| Crystal | Symmetry | Theory | Calculated band gap [eV] |
|---|---|---|---|
| Ca₂MnZrO₆ | P2₁/c | HSE06 hybrid DFT | 3.67 |
| BaIn₂Te₄ | Cccm | HSE06 hybrid DFT | 1.66 |